| Crystal | Case | Method | Pt IAO atomic charge [e] | Intrinsic atomic orbital charge on the ethanolamine ligand [e] | Average H2O ligand charge (IAO) [e] | Most positive H atomic charge (IAO) [e] |
|---|---|---|---|---|---|---|
| [Pt(C2H6NO)(H2O)2]⁺ cation in water | square planar, singlet, ligand bound by 1 alcohol O and 1 amine N; ligand, in any protonation state: ethanolamine | ωB97M-V/SMD//B3LYP-D4 with no outer waters | 0.82 | -0.21 | 0.20 | 0.449 |